{"compound": "transition state in the aqueous cleavage of the Zr-N bond of ZrF3-NHZr(OH)3 (a cluster model of the oxidised surface of a nitride of Zr) by OH⁻", "system": "3 further explicit waters, etchant at 1 mol/L, hydrolysis; at this point: Zr-N breaks", "method": "ωB97M-V/SMD//B3LYP-D4", "Wiberg bond index of the Zr–N bond to the leaving group": 0.04, "IAO charge on the central Zr atom [e]": 1.84, "partial charge on the leaving nitrogen from intrinsic atomic orbital analysis [e]": -1.00}
{"compound": "Zr(OH)3–NH2 molecule in water", "system": "before any attack on the bond shown by the dash, its lowest tautomer has a proton moved", "method": "ωB97M-V/SMD//B3LYP-D4", "Wiberg bond index of the Zr–N bond to the leaving group": 0.39, "IAO charge on the central Zr atom [e]": 1.72, "partial charge on the leaving nitrogen from intrinsic atomic orbital analysis [e]": -0.81, "highest occupied molecular orbital (HOMO) energy [eV]": -10.440, "energy of the lowest unoccupied molecular orbital (which may be diffuse) [eV]": 0.612}
{"compound": "the third intermediate in the aqueous cleavage of the Zr-N bond of Zr(OH)3-NHZr(OH)3 (a cluster model of the oxidised surface of a nitride of Zr) by H2O2 (keeping its O-O bond)", "system": "3 further explicit waters, etchant at 1 mol/L, a path on which the metal first binds the new group; at this point: with the bond whole and a new group other than water on the metal", "method": "ωB97M-V/SMD//B3LYP-D4", "Wiberg bond index of the Zr–N bond to the leaving group": 0.35, "IAO charge on the central Zr atom [e]": 1.64, "partial charge on the leaving nitrogen from intrinsic atomic orbital analysis [e]": -0.97}
{"compound": "the second intermediate in the aqueous cleavage of the Zr-N bond of Zr(OH)3-NHZr(OH)3 (a cluster model of the oxidised surface of a nitride of Zr) by H2O2 (keeping its O-O bond)", "system": "3 further explicit waters, etchant at 1 mol/L, a path on which the metal first binds the new group; at this point: with the bond whole and a new group other than water on the metal", "method": "ωB97M-V/SMD//B3LYP-D4", "Wiberg bond index of the Zr–N bond to the leaving group": 0.39, "IAO charge on the central Zr atom [e]": 1.68, "partial charge on the leaving nitrogen from intrinsic atomic orbital analysis [e]": -0.97}